First-principles data

formula	space group	theory	result
scheelite-type sodium technetate(VII)	-	r2SCAN	ρ_calc 3.74 g/cm³; energy relative to competing phases -143 meV per atom; E_coh 4.89 eV/atom
La-Th compound LaTh	Fd3̄m, cubic	r2SCAN+rVV10	ρ_calc 9.36 g/cm³; energy relative to competing phases 44 meV per atom; E_coh 5.25 eV/atom; D(EF) 1.32 per eV per atom